Q: What does BEEF-vdW give for neutral Nb on the Ni site (Nb(Ni)) in Nb3Ni [Pm-3n] (supercell size: 32 atoms, chemical potential limit: Ni-rich) (remark: doubtful: it includes the strain energy of another functional's geometry)?
A: The defect formation enthalpy ΔH_f is 0.9 eV.